Computed values

1. β-(In0.125Ga0.875)2O3/β-Al1.25In0.5Ga0.25O3 heterojunction on β-Al0.25Ga1.75O3(−201): a dielectric-dependent hybrid + SOC (remark: this method failed a lab check: barrier for holes) VBM of β-(In0.125Ga0.875)2O3 relative to β-Al1.25In0.5Ga0.25O3 0.0338 eV
2. SiGe (Ge fraction 0.96875)/GaAs heterojunction on Ge(110): HSE06 + SOC VBM of Si0.03125Ge0.96875 relative to GaAs 0.567 eV, theoretical bandgap of Si0.03125Ge0.96875 0.724 eV, theoretical bandgap of GaAs 1.31 eV
3. K0.5Na0.5Ta0.5Sb0.5O3/PbZrO3 heterojunction on NdScO3(001): a dielectric-dependent hybrid + SOC VBM of K0.5Na0.5Ta0.5Sb0.5O3 relative to PbZrO3 -1.33 eV, theoretical bandgap of K0.5Na0.5Ta0.5Sb0.5O3 4.92 eV, theoretical bandgap of PbZrO3 3.32 eV
4. InGaAs (In fraction 0.5625)/InAlP (In fraction 0.5625) heterojunction on InP(001): HSE06 + SOC VBM of In0.5625Ga0.4375As relative to In0.5625Al0.4375P 0.531 eV, theoretical bandgap of In0.5625Ga0.4375As 0.601 eV